Compound  System  Theory  Remark  Result
Hf in place of one Ti atom 1.3 Å below the Al-terminated Al3Ti(110) surface  -  rev-vdW-DF2  -  z(Hf) − z(top atoms of clean surface) -1.19 Å; Hf displacement from the ideal lattice site 0.06 Å; shortest d(Hf–Al) 2.76 Å; Bader charge of the hafnium atom 0.63 e; maximum host-atom displacement 0.06 Å
β-Si3N4(0001) with mixed NH2 (6.0 per nm²) and NH (6.0 per nm²) termination  reaction N-H* + B2H6 → N-B2H5* + H2 (first ligand exchange), cell cross-section 1.50 nm² parallel to the surface  rev-vdW-DF2//r2SCAN+rVV10  not checked against measurements; other bonds change too  reaction energy ΔE, separated reactants → separated products -0.76 eV; pre-desorption reaction energy, from separated reactants to adsorbed products -0.82 eV; desorption energy of the gaseous product 0.06 eV
Ga1 N1  migration of the Y_Ga–V_Ga pair, path: the lowest for long-range travel within one plane, charge -3  DFT-r2SCAN  not checked against measurements  migration energy ΔEm 2.51 eV
(101) surface of α-cristobalite SiO2 with a single-silanol density of 4.9 nm⁻²  O atom (in C4H12NO3Si; bonded to C and O) of the adsorbed product of the step O-SiMe2(NMe2)* + O3 → O-SiMe2(NMeCH2-OOOH)* (earlier: SiMe2(NMe2)2 binds at O-H and loses NMe2 as HNMe2), θ = 0.61 nm⁻²  PBEsol ΔSCF on r2SCAN+rVV10 geometries  not checked against measurements; the product may have lower forms; less sure, as electrons probably drifted into a level that the hole pulls down  O 1s BE shift (reference: O attached to O in O3 vapor) -2.34 eV
a single Ru adatom on fcc Co(100)  -  transition-state theory on RPBE  the same calculation in r2SCAN+rVV10 missed its lab check on barriers  single-path hopping rate in the most favorable direction at 25 °C 0.19 s⁻¹; single-path hopping rate in the most favorable direction at 100 °C 84 s⁻¹; single-path hopping rate in the most favorable direction at 250 °C 86000 s⁻¹; single-path hopping rate in the most favorable direction at 400 °C 4e+06 s⁻¹
amorphous mixed oxide of indium, gallium and zinc in the atomic proportions 3:1:1  O atom (bonded to 1 In and 2 Ga at 1.80 to 2.11 Å), quenched structure 3, no defects  HSE06 on r2SCAN geometries  such values missed their lab check; a learned potential made the glass  C_Q(¹⁷O) 4.20 MHz
OH(ads) → H(ads) + O(ads) on Ru(10-15) with 8.9 O atoms per nm² preadsorbed  1.35 nm² of surface per periodic cell  RPBE//rev-vdW-DF2  the barrier may be too high, as the path starts above the reactants' lowest state; the layer rearranges into a higher form than its reference, and a lower one may exist; the search may have missed a lower arrangement of the layer  transition-state energy relative to that on the clean surface, both referenced to the gas phase 1.26 eV
the gas-phase reaction Ir(EtCp)(chd) → Ir(CH3)(chd) + cyclo[C(CH2)CHCHCHCH]  chd: 1,3-cyclohexadiene  PBE0-D3(BJ)  the same calculation in ωB97M-V missed its lab check on main-group barriers; the saddle lies below the separated products  ΔH‡_298 (single step) 324.1 kJ/mol; Eyring activation entropy at 298 K and 1 bar (single step) -14 J/(mol K)